First-principles data

Task: estimate the r2SCAN result for Li₂ZnF₄ (C2/m, no. 12).
Answer: shear modulus G 23 GPa and Young's modulus 61 GPa

Task: estimate the r²SCAN+U result for Er₂NpO₆ (P4₂/mnm, no. 136).
Answer: shear modulus G 67 GPa and Young's modulus 177 GPa

Q: What does r2SCAN give for Nb2N3 (Pnma)?
A: The shear modulus G is 146 GPa and the Young's modulus is 381 GPa.

Task: estimate the r2SCAN result for LiNbWO₆ (R3, no. 146).
Answer: shear modulus G 41.5 GPa and Young's modulus 107 GPa

Q: What does r²SCAN+rVV10 give for Sb4Te2S (R-3m)?
A: The shear modulus G is 20 GPa and the Young's modulus is 49 GPa.

Q: What does r²SCAN+rVV10 give for lautite (CuAsS)?
A: The shear modulus G is 34 GPa and the Young's modulus is 90 GPa.

Q: What does r2SCAN give for Lu₂HgO₄ (Fd3̄m, no. 227)?
A: The shear modulus G is 48 GPa and the Young's modulus is 129 GPa.

Q: What does r2SCAN give for half-Heusler LiMgBi?
A: The shear modulus G is 25 GPa and the Young's modulus is 61 GPa.

Q: What does r²SCAN+rVV10 give for Sc4GaS6 (Cmcm)?
A: The shear modulus G is 38 GPa and the Young's modulus is 94 GPa.

Q: What does r2SCAN give for Nb₅Ga (Cmmm, no. 65)?
A: The shear modulus G is 54 GPa and the Young's modulus is 147 GPa.

Task: estimate the r²SCAN+rVV10 result for BiScS3 (Pnma).
Answer: shear modulus G 24 GPa and Young's modulus 62 GPa

Q: What does r2SCAN give for Ba₄Ag₃In (Pmm2, no. 25)?
A: The shear modulus G is 10 GPa and the Young's modulus is 25 GPa.

Task: estimate the r2SCAN result for MgZrO₃ (P2₁/c, no. 14).
Answer: shear modulus G 77 GPa and Young's modulus 198 GPa

Task: estimate the r²SCAN+rVV10 result for Sc₂BiSe (P6̄m2, no. 187).
Answer: shear modulus G 45 GPa and Young's modulus 111 GPa

Q: What does r2SCAN give for Ba2Hf7O16 (R-3)?
A: The shear modulus G is 90 GPa and the Young's modulus is 235 GPa.

Task: estimate the r2SCAN result for LiBiBr₄ (P2/c, no. 13).
Answer: shear modulus G 8 GPa and Young's modulus 21 GPa

Task: estimate the r²SCAN+rVV10 result for PdSbAs (P213).
Answer: shear modulus G 49 GPa and Young's modulus 128 GPa

Q: What does r²SCAN+U give for Ca₅VO₆ (C2/m, no. 12)?
A: The shear modulus G is 85 GPa and the Young's modulus is 208 GPa.

Q: What does r2SCAN give for Zr₃Cu₄Ge₂ (P6̄2m, no. 189)?
A: The shear modulus G is 79 GPa and the Young's modulus is 200 GPa.

Task: estimate the r2SCAN result for LaAg₂Si₂ (I4/mmm, no. 139).
Answer: shear modulus G 59 GPa and Young's modulus 147 GPa

Task: estimate the r2SCAN result for LiMnHfSe₄ (Imma, no. 74).
Answer: shear modulus G 19 GPa and Young's modulus 51 GPa

Q: What does r²SCAN+U+rVV10 give for inverse spinel FeGa₂O₄ (Imma, no. 74)?
A: The shear modulus G is 78 GPa and the Young's modulus is 208 GPa.

Q: What does r²SCAN+U give for Lu16Cu15CoO48 (P-1)?
A: The shear modulus G is 71 GPa and the Young's modulus is 184 GPa.

Q: What does r²SCAN+rVV10 give for Ba₂MgB₆O₁₂ (R3̄, no. 148)?
A: The shear modulus G is 37 GPa and the Young's modulus is 95 GPa.